DFT results

## the reaction TiF4* + SiI3* → TiF3* + SiFI3* on Si-terminated C54-TiSi2(111)
r2SCAN+rVV10//rev-vdW-DF2 results
remark: the same calculation in rev-vdW-DF2 missed its lab check; DFT didn't follow the whole path; further bonds break past the saddle
E$_a$ relative to separately adsorbed reactants: 0.82 eV

## Y,Ta-codoped polar orthorhombic ZrO$_2$ (Pca2₁) with 6.25% Y and 6.25% Ta on the cation sites, stress-free, one SQS (Zr$_{28}$Y$_2$Ta$_2$O$_{64}$), homogeneous switching, polar layers become spacers and spacers become polar
DFT-LDA results
remark: not checked against measurements
energy difference between the reversed and initial states at fixed dopant positions: -1.6 meV per formula unit
P$_s$ = ΔP/2 along the c axis: 56.0 μC/cm2

## gas-phase reaction Mo(NtBu)2H(NMe2) → Mo(NtBu)2 + HNMe2
transition-state theory on ωB97M(2)//PBE0-D3(BJ) results
remark: not checked against measurements; the saddle lies below the separated products; a ground state's spin is unsure; the products need a change of spin
log10 of the high-pressure-limit rate constant in s⁻¹ at 200 °C: -11.8
log10 of the high-pressure-limit rate constant in s⁻¹ at 300 °C: -6.4
log10 of the high-pressure-limit rate constant in s⁻¹ at 400 °C: -2.6

## gas-phase reaction AlH3(NMe3) + HF → AlH2F(NMe3) + H2
transition-state theory on r2SCAN-D4//PBE0-D3(BJ) results
remark: not checked against measurements; the reactants first form a complex; the barrier from the reactants' complex may be much higher
log10 of the effective first-order rate constant in s⁻¹ for 100 Pa of coreactant at 200 °C: 5.1
log10 of the effective first-order rate constant in s⁻¹ for 100 Pa of coreactant at 300 °C: 4.7
log10 of the effective first-order rate constant in s⁻¹ for 100 Pa of coreactant at 400 °C: 4.4

## diamond cubic Si [Fd-3m], B on Si's site next to Ga on Si's site, charge -1, spin 1/2, about C3v symmetry, nucleus: Si with 4 Si at 2.36 to 2.40 Å, 3.63 Å from the atom with the most spin, mean of 3 alike
r2SCAN on HSE06 geometries results
remark: probably depends on the cell's size; the isotropic part lacks core polarization
isotropic hyperfine interaction with the ²⁹Si nucleus: -22.1 MHz
silicon-29 dipolar hyperfine coupling constant (A∥ − A$_{iso}$)/2: -5.63 MHz

## surface reaction CH$_3$C(CH$_2$)O_ads → CH$_3$CO_ads + CH$_2$_ads over Mo(110)
rev-vdW-DF2 results
remark: not checked against measurements
ΔE$_{rxn}$ (species adsorbed separately): -0.19 eV

## reaction SiOBr(g) + e⁻ → SiBr⁺(g) + O(g) + 2e⁻
CCSD(T)//ωB97X-D3(BJ) results
remark: not checked against measurements
thermochemical threshold at 0 K: 12.84 eV

## rutile stannic oxide [#136], B incorporated on the Sn sublattice (B$_\text{Sn}$), chemical potentials referenced to the elemental phases
HSE06 hybrid DFT results
remark: not checked against measurements
formation energy (E$_F$ = E$_g$/2): 3.02 eV
most stable charge state with the Fermi level at midgap: -1 e
ΔE$_f$(q = +3) with the Fermi energy at the VBM: -0.04 eV
ΔE$_f$(q = +2) with the Fermi energy at the VBM: 0.60 eV
ΔE$_f$(q = 0) with the Fermi energy at the VBM: 3.05 eV
ΔE$_f$(q = -1) with the Fermi energy at the VBM: 4.45 eV

## amorphous HfO$_2$ with 6.7×10¹⁴ OH/cm², reaction [C2F3O2]* + HfCl4 → Cl* + [C2F3O2]HfCl3* at a full inhibitor layer of CF3COOH (bound by CF3COOH + OH* → C2O2F3* + H2O; 4.2 per nm²), less one molecule per cell,, at a gas pressure of 10 Pa, in a 1.19 nm² simulation cell
transition-state theory on HSE06-D3(BJ)//r2SCAN+rVV10 results
remark: not checked against measurements; an unconfirmed saddle; one patch of a glass that a learned potential made; with estimated vibrations
log10 of the surface reaction rate constant relative to the adsorbed state, k in s⁻¹, T = 250 °C: 6.6

## bare (100) surface of TiN, ordered monolayer of the thiol C12H26S (R-SH → RS* + ½ H2, R = dodecyl), surface density 4.48 molecules per nm², 2 in each cell
BEEF-vdW on rev-vdW-DF2 geometries results
remark: not checked against measurements
ΔE$_{rxn}$ per molecule (vs uncoated surface + gas, negative if favourable): -1.61 eV
work function of the bare surface: 3.14 eV

## zinc-blende GaAs [F-43m], Sc on Ga's site, neutral, 1e20 defects/cm³
HSE06 (partly with r2SCAN force constants) + T-matrix and Boltzmann transport results
remark: the same calculation in r2SCAN missed its lab check; from a small supercell, whose images affect the defect strongly
average phonon-defect relaxation rate 1/τ at 0.5 THz, force-constant change only: 0.071 ns⁻¹
average phonon-defect relaxation rate 1/τ at 1 THz, force-constant change only: 1.5 ns⁻¹
average phonon-defect relaxation rate 1/τ at 1.5 THz, force-constant change only: 18 ns⁻¹
average phonon-defect relaxation rate 1/τ at 2 THz, force-constant change only: 110 ns⁻¹
average phonon-defect relaxation rate 1/τ at 3 THz, force-constant change only: 38 ns⁻¹
average phonon-defect relaxation rate 1/τ at 4 THz, force-constant change only: 2.5 ns⁻¹

## gas-phase reaction Nb(N(CH3)2)5 → Nb(CH3NCH2)(N(CH3)2)3 + HN(CH3)2
r2SCAN+rVV10//PBE0-D3(BJ) results
remark: not checked against measurements
heat of reaction, ΔH, at 298 K: 86.2 kJ mol⁻¹

## gas-phase reaction Ga(iPr-amd) + H2O → Ga(OH) + HiPr-amd, iPr-amd: N,N'-diisopropylacetamidinato
transition-state theory on ωB97M-V//PBE0-D3(BJ) results
remark: not checked against measurements; the saddle lies below the separated products; the reactants first form a complex; the barrier from the reactants' complex may be much higher
log10 of the effective first-order rate constant in s⁻¹ for 100 Pa of coreactant at 200 °C: 2.8
log10 of the effective first-order rate constant in s⁻¹ for 100 Pa of coreactant at 300 °C: 2.6
log10 of the effective first-order rate constant in s⁻¹ for 100 Pa of coreactant at 400 °C: 2.4

## bare (010) surface of NiSi (space group Pnma, b < a and b < c), surface Ni atom (bonded to 5 Si, and to Al of the adsorbate; 0.1 Å below the adsorbate-free surface's top heavy atom) beside reacted AlMe3 (split into C2H6Al (on Ni and Si) and CH3 (on Si)), at a coverage of 0.89/nm²
RPBE ΔSCF on r2SCAN+rVV10 geometries results
remark: its lab check passed, but had no case like this; the thin slab distorts; the surface is metastable, as it has a lower form; other products may be lower
nickel 2p3/2 core-electron binding energy shift (ΔCEBE) from the same level in the substrate: -0.57 eV

## ZrSiO4 [I41/amd], vacancy of O, charge -1, spin 1/2, about Cs symmetry, nucleus: O with 1 Si at 1.64 Å and 2 Zr at 2.11 to 2.25 Å, 2.25 Å from the atom with the most spin
HSE06 hybrid DFT results
Fermi contact hyperfine coupling a$_{iso}$ of ¹⁷O: 1.18 MHz
¹⁷O axial hyperfine parameter b with A∥ = a + 2b: -1.53 MHz
¹⁷O nuclear quadrupole coupling e²Qq/h: -3.44 MHz
nuclear quadrupole coupling asymmetry η: 0.65
Voronoi spin population of the atom: 0.023 electrons
PAW-sphere p spin population of the atom: 0.002 electrons

## aqueous cleavage of the Si-O bond of Si(CH=CH2)(OH)2-OSiH3 (a cluster model of a low-k film or a silane's monolayer) by acid hydrolysis with H3O⁺, 1 M etchant, 3 more waters treated explicitly, associative channel
LC-ωPBE-D3(BJ)/SMD//B3LYP-D4 results
remark: this method missed its lab check; a structure keeps a stray imaginary mode; probably too high, as the hydronium must stay beside the bond
free energy of activation ΔG$_{act}$ (25 °C, max. rise from reactants or any prior minimum): 88.6 kJ mol⁻¹
log10 of the per-bond transition state theory rate in s⁻¹ at 25 °C in 1 M etchant: -2.7

## polar o-phase (Pca21) Hf$_{0.5}$Zr$_{0.5}$O$_2$ (100) film with 2 layers of metal ions and vacuum on both sides, polar axis along c, alternating Hf and Zr planes, 2 H$_2$O adsorbed per 26 Å² surface cell on each side
PBEsol on r2SCAN+rVV10 geometries results
remark: not checked against measurements
formation energy relative to monoclinic P21/c bulk and gas-phase H$_2$O at 0 K: -94.3 meV per cation
total energy of the corresponding bulk phase relative to the bulk m-phase (P21/c): 55.2 meV per cation

## the reaction CH3CN* → CH3C* + N* on Al/Ni-terminated NiAl(110)
r2SCAN+rVV10//rev-vdW-DF2 results
remark: not checked against measurements
ΔE$_{rxn}$ (species adsorbed separately): 0.23 eV

## gaseous Pt(CO)2(NCMe), name: (acetonitrile)dicarbonylplatinum
ωB97M-V//ωB97X-D3(BJ) results
cation relaxation energy (E$_{relaxed}$ − E$_{neutral}$ geometry): -1.10 eV

## gas-phase ligand exchange Mo(CH2CHCH2)Cp(CO)2 + AlH3 → MoHCp(CO)2 + AlH2(CH2CHCH2)
ωB97X-D3(BJ) results
singlet TS entropy with respect to the isolated reactants (step 1 of 2, 298 K, 1 bar): -152.5 J/(mol K)
ZPE correction to the TS enthalpy relative to the isolated reactants (singlet surface, step 1 of 2): 6.2 kJ mol⁻¹

## β-Ga2O3 [C2/m], P on O's site, threefold (two tetrahedral Ga neighbors) O site, charge +1, P relaxed off the site, no free-carrier scattering, 1e20 defects/cm³, averaged over directions
HSE06 (partly with r2SCAN force constants) + T-matrix and Boltzmann transport results
remark: the same calculation in r2SCAN missed its lab check on dopants that give free carriers; the defect's scattering is probably a little low
lattice thermal conductivity at 300 K with defect scattering from force-constant changes only: 13.3 W/(m K)

## Si2CN4 [Aea2], interstitial Cl
r2SCAN meta-GGA results
nearest-neighbour Cl–N distance, charge state +1: 1.78 Å
nearest-neighbour Cl–N distance, charge state 0: 2.47 Å
nearest-neighbour Cl–C distance, charge state -1: 1.94 Å

## amorphous In-Ga-Zn oxide (In:Ga:Zn = 3:1:2), Zn atom (neighbours O at 1.94, 2.01, 2.02 and 2.15 Å; nearest metal In at 3.02 Å; 2.1 Å from the defect) at an O vacancy (charge +1; the missing O was bonded to 1 In, 2 Ga and 1 Zn; nearest metals In at 1.8 Å, Ga at 2.1 Å, Zn at 2.1 Å, Ga at 2.2 Å and In at 3.8 Å)
r2SCAN meta-GGA results
remark: not checked against measurements; a learned potential made the glass; it may ionize in a larger cell; the isotropic part lacks core polarization; this form is never the stable one in HSE06
isotropic ⁶⁷Zn hyperfine coupling constant: 14.7 MHz
zinc-67 principal hyperfine parameter A of smallest magnitude: 13.6 MHz
intermediate-magnitude principal value of the ⁶⁷Zn hyperfine tensor: 14.1 MHz
largest-magnitude ⁶⁷Zn A-tensor principal component: 16.4 MHz

## amorphous InGaZnO4 of low density (5.53 g/cm³), Ga atom (bonded to 4 O; 2.95 Å from the defect) at an O vacancy (charge 0; the missing O was bonded to 1 Ga and 2 Zn; nearest metals Ga at 1.4 Å, Zn at 1.8 Å, Ga at 2.9 Å, Zn at 3.1 Å and Ga at 3.8 Å)
r2SCAN meta-GGA results
remark: such values missed their lab check; a learned potential made the glass; the sign means little, as η is near 1
NQCC C_Q for Ga-71: 6.7 MHz
asymmetry parameter of the nuclear quadrupole interaction: 0.96